Crystal & System & Theory & Remark & Result \\
\hline
amorphous InGaZnO4 of low density (4.75 g/cm³) & Zn atom (bonded to 4 O; 3.51 Å from the defect) at interstitial H (charge -1; as H on metal; nearest metals In at 1.8 Å, Ga at 2.7 Å, Zn at 2.8 Å, Ga at 3.1 Å and In at 3.3 Å) & r2SCAN & not checked against measurements; a learned potential made the glass; usually not the lowest form at this charge; without the cell's charged background, about 0.2 eV higher per unit of positive charge; with the core hole its sign may differ & initial-state ΔBE(Zn 1s) vs. the Zn mean in the defect-free film 0.12 eV; defect-induced initial-state shift in the Zn 1s binding energy of the same atom -0.06 eV \\
O$_{3}$ on Ru(10-15) & - & r²SCAN+rVV10//rev-vdW-DF2 & the same calculation in rev-vdW-DF2 missed its lab check; some starts fell apart, so it may be short-lived & E$_{ads}$ (negative if bound) -4.37 eV; formation energy relative to H$_{2}$O(g) and H$_{2}$(g) 4.88 eV \\
Hf(NEt2)4 adsorbed on amorphous SiO2 with 4.1 OH per nm² & coverage 0.34 per nm², intact & HSE06-D3//r²SCAN+rVV10 & the same calculation in r2SCAN+rVV10 missed its lab check; one small patch, and a learned potential made the glass; the surface is metastable, as it has a lower form; at best metastable, as a reacted form is lower in r2SCAN+rVV10 & adsorption energy E$_{ads}$ (negative = exothermic) -1.35 eV \\
freestanding (-111)-oriented monoclinic HfO$_{2}$ (P21/c) thin film with a thickness of 3 cation layers & with 4 × (O replaced by 2 F) on each face per 44 Å² cell & r²SCAN+rVV10 & not checked against measurements & mean Bader charge of the cations in cation layer 1, counted inward from the surface and averaged over the two faces 2.73 e; mean Bader charge of the cations in cation layer 2, counted inward from the surface and averaged over the two faces 2.66 e \\
Cl-covered Si(110) & reaction SiH4(g) + Cl* → H* + SiH3Cl(g) (exchange with a surface group; the two bonds swap partners) at a surface Si atom, 1.25 nm² cell & rev-vdW-DF2//r²SCAN+rVV10 & not checked against measurements; includes the strain of a crowded layer & E$_{ads}$ of the unreacted molecule (negative = bound) -0.16 eV; reaction energy ΔE, separated reactants → separated products -0.46 eV; product-complex energy relative to the separated reactants (products adsorbed, not yet desorbed) -0.70 eV; desorption energy of the volatile product 0.24 eV \\
the reaction SiH2OCH(CH2N(CH3)2)(CH3)* → SiHOCH(CH2N(CH3)2)(CH3)* + H* on Ni/Si-terminated NiSi(111) & - & harmonic transition-state theory on rev-vdW-DF2 & this method missed its lab check on barriers; the surface itself rearranges; the barrier may be too low, as DFT didn't follow the whole path & common logarithm of the rate constant of the back reaction in s⁻¹ per site, at 300 °C and unit coverages 7.1 \\
a-Al$_{2}$O$_{3}$ (7.2 OH/nm²) & MoO2Cl2 adsorbed on a full inhibitor layer of aniline (bound by aniline + OH* → C6H6N* + H2O; 4.5 per nm²), less one molecule per cell,, 1.11 nm² cell & r²SCAN+rVV10 & one patch of a glass that a learned potential made; the slab has a lower form & nearest-neighbor distance from the molecule's Cl to surface H 2.28 Å; shortest distance from the molecule's Mo to an inhibitor's N 2.33 Å; nearest-neighbor distance from the molecule's O to surface Al 1.93 Å; precursor Mo height relative to the top of the undisturbed layer (highest heavy atom) -2.7 Å; net molecular charge in the adsorbed state (Bader partitioning) -0.40 e \\